Computed values

Task: estimate the N12 result for PbSn<sub>2</sub>Te<sub>3</sub>(100) surface (Immm, no. 71) (11.2 Å thin film) (remark: doubtful).
Answer: work function φ 3.98 eV

Q: What does HSE06 hybrid DFT give for FeZn(110) surface (P4/mmm, no. 123) (10.7 Å thin film) (remark: doubtful)?
A: The work function φ is 4.33 eV.

Q: What does SG4 give for NbNiTa(100) surface (Fddd, no. 70) (6.3 Å thin film)?
A: The work function φ is 4.26 eV.

Q: What does MS-PBEl give for Ga<sub>3</sub>Ge<sub>2</sub>RuY<sub>3</sub>(10-10) surface (P-62m, no. 189) (11.9 Å thin film)?
A: The work function φ is 2.95 eV.

Task: estimate the DFT (PBEsol) result for Nb<sub>5</sub>VW<sub>4</sub>(110) surface (P4/mmm, no. 123) (9.0 Å thin film).
Answer: work function φ 4.68 eV

Task: estimate the HSE06 hybrid DFT result for AlAu(110) surface (P4/nmm, no. 129) (10.0 Å thin film).
Answer: work function φ 4.53 eV

Q: What does DFT (PBEsol) give for Ge<sub>4</sub>PdPt<sub>2</sub>(11-20) surface (R-3m, no. 166) (7.9 Å thin film)?
A: The work function φ is 4.73 eV.

Task: estimate the AM05 result for Au<sub>4</sub>NiZn<sub>3</sub>(110) surface (P4/mmm, no. 123) (4.4 Å thin film).
Answer: work function φ 4.73 eV

Q: What does r2SCAN+SOC give for Ge<sub>2</sub>NbSc<sub>2</sub>Ti(001) surface (P-4m2, no. 115) (22.0 Å thin film)?
A: The work function φ is 2.81 eV.

Q: What does DFT (PBEsol) give for the (110) surface of Y4Ag3Zn (P4/mmm) (7.5 Å film)?
A: The work function φ is 3.39 eV.

Task: estimate the DFT (PBEsol) result for Al<sub>4</sub>CuNi<sub>2</sub>(11-20) surface (R-3m, no. 166) (10.1 Å thin film).
Answer: work function φ 4.67 eV

Task: estimate the DFT (PBEsol) result for AgAl<sub>6</sub>NiPt<sub>2</sub>(11-20) surface (P3m1, no. 156) (6.3 Å thin film).
Answer: work function φ 4.72 eV

Task: estimate the HSE06 hybrid DFT result for the (101) surface of Nb5Se4 (I4/m) (12.9 Å film).
Answer: work function φ 3.75 eV

Q: What does HSE06 hybrid DFT give for AlAu<sub>2</sub>CaGa(100) surface (P4/nmm, no. 129) (4.3 Å thin film)?
A: The work function φ is 3.81 eV.

Q: What does DFT (PBEsol) give for AlGePt<sub>4</sub>Sc<sub>2</sub>(010) surface (Amm2, no. 38) (8.8 Å thin film)?
A: The work function φ is 4.10 eV.

Task: estimate the DFT-LDA result for the (11-20) surface of La2PdCuGe2 (P-6m2) (8.6 Å film).
Answer: work function φ 4.01 eV